DFT results

At the PBEsol+DMFT level, the neutral Hᵢ defect in hexagonal MnPdP in P6̄2m (27-atom supercell) shows a max. long-lived d moment (PM state) of 2.127 Bohr magnetons and a highest instantaneous on-site magnetic moment of the d electrons of 2.679 Bohr magnetons.
According to r²SCAN, Sb substituting for Sn in Ti2Sn in Cmcm (1 in 12) has a substitution energy of -0.4 eV.
According to r²SCAN, Zr2TaGe6 in C222 has a formation enthalpy of -0.4 eV/atom.
At the HISS level, the (001) surface of Ti6CO2 in Pnnm (17.8 Å film) (remark: doubtful: it includes the strain energy of another functional's geometry) shows a surface energy per unit area of 2.1 J m-2.